## rhombohedral Sn₃Mg₂SeTe₄ (R3m)
GGA-PBEsol results
density ρ: 5.870 g/cm3
⟨dNN⟩: 3.005 Å
lattice parameter along the a axis: 4.306 Å
c-axis lattice parameter: 52.55 Å
mean bond length between the Mg site and its 6 nearest neighbours: 2.983 Å

## tetragonal Ta₄Ru₅ (I4/mmm)
r²SCAN results
density ρ: 14.56 g/cm3
⟨dNN⟩: 2.659 Å
lattice parameter along the a axis: 8.400 Å
c-axis lattice parameter: 3.972 Å
mean bond length between the Ru site and its 12 nearest neighbours: 2.765 Å

## rhombohedral RbHg₄P₃ (R3̄m)
r²SCAN results
density ρ: 7.752 g/cm3
⟨dNN⟩: 2.716 Å
lattice parameter along the a axis: 4.371 Å
c-axis lattice parameter: 38.10 Å
Hg-site bond distance averaged over the first neighbor shell: 2.654 Å

## hexagonal TaMnC (P6̄2m)
r²SCAN results
density ρ: 13.21 g/cm3
⟨dNN⟩: 2.227 Å
lattice parameter along the a axis: 5.944 Å
c-axis lattice parameter: 3.056 Å
mean bond length between the Ta site and its 11 nearest neighbours: 2.501 Å

## orthorhombic Sr₃VN₃ (Cmcm)
HSE results
density ρ: 4.536 g/cm3
⟨dNN⟩: 2.145 Å
lattice parameter along the a axis: 8.880 Å
b-axis lattice constant: 10.85 Å
c-axis lattice parameter: 5.406 Å
mean bond length between the V site and its 3 nearest neighbours: 1.807 Å

## cubic K₃SbBr₆ (Fm3̄m)
r²SCAN results
density ρ: 2.972 g/cm3
⟨dNN⟩: 3.084 Å
lattice parameter along the a axis: 11.71 Å
K-site bond distance averaged over the first neighbor shell: 3.928 Å

## Mg2Cd5O7 (Imm2)
GGA-PBEsol results
density ρ: 5.759 g/cm3
⟨dNN⟩: 2.067 Å
lattice parameter along the a axis: 3.449 Å
b-axis lattice constant: 24.45 Å
c-axis lattice parameter: 4.942 Å
mean bond length between the Cd site and its 4 nearest neighbours: 2.195 Å

## tetragonal CaPt₂ZnGa (P4/nmm)
r²SCAN results
density ρ: 10.22 g/cm3
⟨dNN⟩: 2.623 Å
lattice parameter along the a axis: 4.097 Å
c-axis lattice parameter: 10.95 Å
mean bond length between the Ga site and its 5 nearest neighbours: 2.505 Å